Crystal & Symmetry & Case & Method & Wavenumber of the lowest-lying optical phonon at the Brillouin zone centre (negative if imaginary) [1/cm] \\
\hline
WCo2Al & P4/mmm & - & MACE-MPA-0 (machine-learned potential) & 126.7 \\
In$_{3}$GaSbP$_{3}$ & R3m, rhombohedral & -0.5% isotropic strain within the (0001) plane & LDA & 52.65 \\
HfZr$_{2}$TiO$_{8}$ & I$\bar{4}$2m, tetragonal & - & MACE-MPA-0 (machine-learned potential) & 89.11 \\
α-WSi$_{2}$ & - & - & PET-OMAD-S (machine-learned potential) & 258.2 \\
B5P2As2Sb & Imm2 & - & GFN1-xTB (tight binding) & 90.42 \\
InGa$_{5}$P$_{3}$As$_{3}$ & Pm, monoclinic & - & GFN1-xTB (tight binding) & 39.79 \\
Gd$_{2}$Au$_{2}$GaAs & P$\bar{6}$m2, hexagonal & - & SevenNet-0 (machine-learned potential) & -41.81 \\
GaP & I4mm, tetragonal & pressure: 1.5 GPa & rVV10 & 187.6 \\
Zn$_{3}$S$_{2}$Se & I$\bar{4}$m2, tetragonal & -1.5% isotropic strain within the (001) plane & GGA-PBEsol & 69.37 \\
MgZnF$_{4}$ & Cmmm, orthorhombic & - & SevenNet-l3i5 (machine-learned potential) & 75.32 \\
In$_{4}$GaSb$_{5}$ & R3m, rhombohedral & - & PET-OMAD-S (machine-learned potential) & 25.41 \\
InGaN$_{2}$ & P3m1, trigonal & +1% isotropic strain within the (10$\bar{1}$0) plane & GFN1-xTB (tight binding) & 79.57 \\